DFT results

transition-state theory on RPBE with r2SCAN+rVV10's prefactor gives a lone Mo adatom on the Si-alloyed Cu(100) surface, with Si in 25% of top-layer sites (remark: not checked against measurements; the adatom is metastable, as it's lower once it enters or rearranges the surface; functionals disagree on its spin; the added element's arrangement is assumed; the prefactor is assumed, and may be tenfold off; only a scale, as the barrier is under 3 kT) a surface exchange rate per path for the adatom at 25 °C of 6.6e+11 s⁻¹, a surface exchange rate per path for the adatom at 100 °C of 9.4e+11 s⁻¹, a surface exchange rate per path for the adatom at 250 °C of 1.4e+12 s⁻¹ and a surface exchange rate per path for the adatom at 400 °C of 1.8e+12 s⁻¹.